Computed values

Crystal	System	Functional	Remark	Result
Ni(iPr-dad)2 adsorbed on Ni(111)	iPr-dad: 1,4-diisopropyl-1,4-diazabutadiene	optB88-vdW//rev-vdW-DF2	the same calculation in rev-vdW-DF2 missed its lab check	adsorption energy (negative values indicate binding) -3.04 eV
CoCp(CO)2 adsorbed on bare wurtzite ZnO(10-10)	non-dissociative adsorption, θ = 0.75 nm⁻²	r2SCAN+rVV10	not checked against measurements	E_ads (negative for stable adsorption) -2.04 eV
SiHCl3 + bare rutile SnO2(110) system	non-dissociative adsorption, θ = 0.78 nm⁻²	ωB97M-V//r2SCAN+rVV10	not checked against measurements; depends on the slab's thickness; at best metastable, as a reacted form is lower in r2SCAN+rVV10	E_ads (negative for stable adsorption) -1.21 eV
CO adsorbed on Al/Cu-terminated θ-CuAl2(101)	-	r2SCAN+rVV10//rev-vdW-DF2	the same calculation in rev-vdW-DF2 missed its lab check	adsorption energy (negative values indicate binding) -0.74 eV; E_form (ref. CH4(g), H2O(g), H2(g)) 2.33 eV
ZrCl4 adsorbate on α-quartz SiO2(10-10), vicinal silanol density 7.6 nm⁻²	non-dissociative adsorption, θ = 0.76 nm⁻²	ωB97M-V//r2SCAN+rVV10	the same calculation in r2SCAN+rVV10 missed its lab check	E_ads (negative for stable adsorption) -1.06 eV
Si(OEt)4 adsorbed on fluorinated bixbyite Y2O3(111), with 3.1 bridging F per nm²	non-dissociative adsorption, θ = 0.52 nm⁻²	ωB97M-V//r2SCAN+rVV10	not checked against measurements	E_ads (negative for stable adsorption) -2.73 eV
Ti(OiPr)4 adsorbed on amorphous Al2O3 with 7.2 F per nm²	non-dissociative adsorption, θ = 0.45 nm⁻²	HSE06-D3//r2SCAN+rVV10	not checked against measurements; one small patch, and a learned potential made the glass; the surface is metastable, as it has a lower form; a bond of the surface opens	E_ads (negative for stable adsorption) -2.94 eV
SiH2(NHtBu)2 adsorbed on a free monolayer of MoS2, with one top S in 16 missing	non-dissociative adsorption, θ = 0.72 nm⁻²	RPBE-D3//r2SCAN+rVV10	not checked against measurements	E_ads (negative for stable adsorption) -0.77 eV